Compound	Space group	Method	ρ_calc [g/cc]	E_compound − E_competing phases [meV atom⁻¹]	Crystal binding energy relative to isolated atoms [eV atom⁻¹]	DOS(EF) [per eV per atom]
Fe5SiN6	C2	r²SCAN	5.06	27	5.07	0.07